{"compound": "Cs₂TiClBr₅", "space_group": "No. 107", "method": "r2SCAN+SOC", "remark": "doubtful: it includes the strain energy of another functional's geometry", "formation energy [eV/atom]": -1.92}
{"compound": "TaRhCu₂Ni₂", "space_group": "No. 44", "method": "HSE06", "theoretical band gap [eV]": 0.00}
{"compound": "Ti₆CoCu", "space_group": "No. 139", "system": "(100) face, 4.2 Å thin film", "method": "LDA", "work function [eV]": 3.62}
{"compound": "FePt₂Au", "space_group": "No. 123", "system": "(110) face, 3.9 Å thin film", "method": "r2SCAN", "density of states within about 0.2 eV of the Fermi level [states/eV per atom]": 0.628, "spin polarisation near the Fermi level [%]": -41.10, "largest spin moment on one atom [μB]": 3.544}
{"compound": "CsCl-type VRu", "system": "iridium at the vanadium position (Ir_V), 1 out of 16", "method": "r2SCAN", "density of states within about 0.4 eV of the Fermi level [states/eV per atom]": 1.137}
{"compound": "Y₅Ga₃", "space_group": "No. 12", "system": "neutral yttrium vacancy (V_Y) (site 4 of 4), 32-atom supercell, Y-rich conditions", "method": "BEEF-vdW", "remark": "doubtful: it includes the strain energy of another functional's geometry", "formation energy [eV]": 2.59}
{"compound": "Sc4ZrO", "space_group": "P-1", "system": "neutral Sc vacancy (14-fold site), 36-atom cell, from the pure elements", "method": "PET-OMat-S (machine-learned potential)", "formation energy [eV]": 1.97}
{"compound": "RbCaCl3", "space_group": "R3c", "system": "(11-20) surface, 7.5 Å film", "method": "PBEsol", "surface energy [J/m2]": 0.25}
{"compound": "Sc₅SiSeS₄", "space_group": "No. 12", "method": "r2SCAN", "volume [Å³/atom]": 20.3}
{"compound": "SiC (silicon carbide)", "space_group": "No. 156", "system": "sodium at the silicon position (Na_Si) (site 3 of 5), 1 out of 35", "method": "PBEsol", "theoretical gap between filled and empty levels [eV]": 0.402}
{"compound": "Cu2GeS2Se", "space_group": "Imm2", "system": "Zn substituting for Cu, 1 in 10", "method": "vdW-DF2", "remark": "doubtful: it includes the strain energy of another functional's geometry", "substitution energy [eV]": -0.50}
{"compound": "W₂MoS₆", "space_group": "No. 8", "system": "two-dimensional structure, 1-layer slab", "method": "r2SCAN+D3(BJ)", "cleavage energy [J/m2]": 0.45}
{"compound": "KBS₂ (potassium metathioborate)", "space_group": "No. 167", "method": "HSE06", "formation energy [eV/atom]": -0.95}
{"compound": "Ta₂W₃Mo₂", "space_group": "No. 166", "system": "(0001) face, 12.9 Å thin film", "method": "MS1", "remark": "doubtful: it includes the strain energy of another functional's geometry", "surface energy [J/m2]": 4.11}
{"compound": "Ga3PAsSb", "space_group": "Cmc21", "method": "PBEsol", "remark": "doubtful: the gap is so narrow that the bands may be inverted", "hole mass (harmonic mean over directions) [m_e]": 0.087}
{"compound": "La3N2S", "space_group": "P-3m1", "method": "PBEsol", "formation energy [eV/atom]": -1.70}